Computed values

At the r2SCAN on r2SCAN+rVV10 geometries level, a surface Pd atom (bonded to 2 H and 9 Pd; 0.1 Å above the adsorbate-free surface's top heavy atom) beside reacted H2 (split into 2 × H (on Pd)) on bare Pd(111) (coverage 0.95 per nm²) (remark: other products may be lower) shows an initial-state Bader charge of Pd (no core hole) of 0.05 e and a q_Bader(Pd) with the core hole (hole charge included) of 0.24 e.
According to r2SCAN meta-GGA, vacancy-mediated Pd diffusion in vanadium(III) nitride in P6̄m2 (on V's site, paired with a vacancy of V) (remark: a structure wasn't relaxed in its final electronic state) has a net atomic charge of Pd from Bader analysis, lowest-energy state of 0.42 e, a local magnetic moment on Pd in the most stable configuration of 0 μ_B, a defect relaxation volume in the ground state of 3.1 Å3 and a nearest palladium-nitrogen separation in the lowest-energy state of 2.04 Å.